Computed values

DFT (r2SCAN) predicts that the 193Ir Mössbauer effect in ScNi2IrB (P4/mmm, tetragonal) has an Ir quadrupole splitting of -3.74 mm/s, a zz component of the Ir electric-field-gradient tensor in its principal axis system of -24.3 ×10²¹ V/m² and a quadrupole asymmetry parameter for iridium of 0.00.

r2SCAN with spin–orbit coupling gives FePt6Al (P4/mmm, tetragonal) an orbital magnetic moment of iron with spins along the b axis of 0.050 μ_B and an orbital magnetic moment of iron with spins along the a axis of 0.045 μ_B.

r2SCAN with spin–orbit coupling gives Sc3Mn3Ge2Si (P-62m, hexagonal) a μ_orb of Sc (spins ∥ [1 0.47 0]) of -0.003 μ_B, a μ_orb of Mn (spins ∥ [1 0.47 0]) of 0.016 μ_B and a Mn orbital moment for magnetization along the c axis of 0.011 μ_B.

r2SCAN+rVV10 predicts that KNiAs (C2/m) has a luminous transmittance T_lum for a 10 nm thin film of 64 %.

DFT (r2SCAN) predicts that the 193Ir Mössbauer effect in WMnIr2 (I4/mmm, tetragonal) has an Ir quadrupole splitting of 0.42 mm/s, a zz component of the Ir electric-field-gradient tensor in its principal axis system of 2.74 ×10²¹ V/m² and a quadrupole asymmetry parameter for iridium of 0.00.

r2SCAN with HSE06 band edges predicts that interstitial H in YAlF6 (Fm-3m) (in the growth that favours it most) has an E_form (EF at midgap) of 1.55 eV.

r2SCAN+rVV10 with HSE06 band edges predicts that HfH2(112) on Y2Ge2O7(001) (remark: this method failed a lab check: a barrier's change between two metals on one substrate) has a barrier height ΦBn of 0.79 eV and a barrier height ΦBp of 5.05 eV.

HSE06 with spin–orbit coupling gives CaMgTe2 (R-3m, rhombohedral) a Seebeck tensor component Saa at 900 K without doping of -313 μV/K and a thermopower S (undoped, c direction, 900 K) of -459 μV/K.

GW (G₀W₀@r2SCAN) predicts that Ag2InGaS4 (I-4) has a calculated E_gap of 2.10 eV.

DFT (r2SCAN) predicts that a neutral vacancy on the Ti sublattice (VTi) in CaTiN2 (Pmmn, orthorhombic) (Ti-rich limit) has an E_form of 8.68 eV.

DFT (r2SCAN) gives the 197Au Mössbauer spectrum of Mg3AuZn8 (R3m) an Au quadrupole splitting of -0.05 mm/s.

r2SCAN+rVV10 shifted to the HSE06 gap gives WMoSeS3 (P3m1, trigonal) a coefficient of direct absorption for 589 nm light of 5.4 per μm.

r2SCAN with spin–orbit coupling predicts that VAu5 (Cmmm, orthorhombic) has a magnetocrystalline anisotropy K of 0.0027 MJ/m³ and a magneto-crystalline anisotropy energy E_MCA of 0.0017 meV per magnetic atom.

r2SCAN with spin–orbit coupling predicts that AgCrHfSe4 (Imma, orthorhombic) has an orbital magnetic moment of chromium with spins along the b axis of -0.001 μ_B and an orbital magnetic moment of chromium with spins along the a axis of -0.002 μ_B.

r2SCAN+rVV10 predicts that the 193Ir Mössbauer spectrum of NiIr3Sb12 (R-3) has an Ir quadrupole splitting of -0.58 mm/s, a zz component of the Ir electric-field-gradient tensor in its principal axis system of -3.73 ×10²¹ V/m² and a quadrupole asymmetry parameter for iridium of 0.12.

DFT (r2SCAN) gives ThPtAl4Ge2 (R-3m, rhombohedral) a zz component of the Pt electric-field-gradient tensor in its principal axis system of 5.58 ×10²¹ V/m² and a quadrupole asymmetry parameter for platinum of 0.00.